Calculations on Sr3SiO [Pm-3m, No. 221] (using the Ca3SiO cell parameters) with DFT-r2SCAN yield a nearest-neighbor distance averaged over all atoms of 2.548 Å and a ⟨d⟩ from the Sr site to its 2 NNs of 2.353 Å.